First-principles data

r2SCAN gives RbCo2Se2(101) (#139) (film 7.4 angstroms in thickness) a total magnetic moment per atom of 0.7 μ_B/atom.

rVV10 gives a 2D slab of CaS2C2O6F6 (#148) (1-layer) (remark: doubtful: two programs disagree under rVV10) an E_vac − E_CBM of 1.8 eV.

r2SCAN gives Ba2N(10-11) (#166) (film 16.8 angstroms in thickness) a near-Fermi-level density of states (DOS, window half-width ≈ 0.2 eV) of 0.479 states/eV per atom.

HSE06 gives the (001) surface of Y2ZnSn (P21/m) (7.9 Å film) a near-Fermi-level density of states (DOS, window half-width ≈ 0.2 eV) of 0.986 states/eV per atom.

vdW-DF3-opt1 gives Cd2HgZnTe4 (P1) a volume of 33 Å³/atom.

MGGAC gives the (110) surface of MgInSnBi (P4mm) (12.2 Å film) (remark: doubtful: the cells may differ in a second way, such as a distortion that only some of them made, so their differences needn't come from the stated change) a work function φ of 4.1 eV.

r²SCAN+SOC predicts that TaCu2(11-20) (#191) (film 10.5 angstroms in thickness) has an E_surf of 2.4 J/m^2.

HSE12s gives Mn2FePtNiPd7 (#8) a near-Fermi-level density of states (DOS, window half-width ≈ 0.4 eV) of 0.329 states/eV per atom, an electron spin polarization in an energy window around E_F of -28.95 % and a maximum local spin moment of 4.511 μB.

r2SCAN predicts that MnZnCr4S8 (#216) has a maximum local spin moment of 4.215 μB.

TM predicts that a neutral platinum vacancy (next to 4 Pd, 6 Pt and 2 Zn) in Pt5Pd2Zn (#12) (simulation box of 32 atoms) has a near-Fermi-level density of states (DOS, window half-width ≈ 0.4 eV) of 1.026 states/eV per atom.

SevenNet-l3i5 (machine-learned potential) predicts that Fe7InN2 (#225) has a ΔH_f of 0.0 eV/atom.

OFR2 predicts that the (110) surface of Zr3ZnIn2 (P4/mmm) (8.7 Å film) has a near-Fermi-level density of states (DOS, window half-width ≈ 0.2 eV) of 1.014 states/eV per atom.

r2SCAN predicts that ordered Ta1.75Nb0.25Au (#107) has a near-Fermi-level density of states (DOS, window half-width ≈ 0.4 eV) of 0.654 states/eV per atom and an energy relative to the composition-weighted average of Nb2Au and Ta2Au in their P4/nmm forms of 0.726 meV/atom.

LDA gives TlPbBr3 (#63) a computed E_g of 2.3 eV.

PBEsol gives SrCaZn2Sn2(11-20) (#156) (film 9.3 angstroms in thickness) a computed E_g of 0.0 eV.

PBEsol predicts that NiAuIn4(101) (#123) (film 14.6 angstroms in thickness) has a near-Fermi-level density of states (DOS, window half-width ≈ 0.2 eV) of 0.444 states/eV per atom.

PBEsol predicts that Mg3Rh2Zn4 (#12) has a ΔH_f of -0.3 eV/atom.

MACE-MPA-0 (machine-learned potential) predicts that Mn4Co8ZnIn3 (#221) has a G_H of 65.49 GPa, an isotropic Young's modulus in the Voigt–Reuss–Hill (VRH) scheme of 170.5 GPa, a Γ-point frequency of the computational cell's topmost phonon branch of 259.5 1/cm, an energy relative to the composition-weighted average of MnCo2Zn and MnCo2In in their Fm-3m forms of 10.91 meV/atom, a Poisson's ratio (Voigt–Reuss–Hill average) of 0.301 and a polycrystalline longitudinal sound velocity of 5.161 km/s.

LDA predicts that Re substituting for W in Ta3W2 (I4/mmm) (1 in 10) (remark: doubtful: it includes the strain energy of another functional's geometry) has a substitution energy of -0.8 eV.

r2SCAN predicts that CsHgBrI2(100) (#11) (film 7.8 angstroms in thickness) has an ionization potential of 6.0 eV.

HSE06 predicts that the (100) surface of Li2AcBS4 (I-42m) (6.3 Å film) has an E_vac − E_CBM of 3.7 eV.

r2SCAN gives YScTa2O8 (P2) (remark: doubtful) an average electron effective mass of 1.89 m0.

SevenNet-l3i5 (machine-learned potential) predicts that TaW2B4 (#71) has a volume of 10 Å³/atom.

r²SCAN+SOC gives neutral antisite platinum on the indium sublattice in WPt9In2 (#123) (simulation box of 24 atoms) a near-Fermi-level density of states (DOS, window half-width ≈ 0.4 eV) of 0.643 states/eV per atom.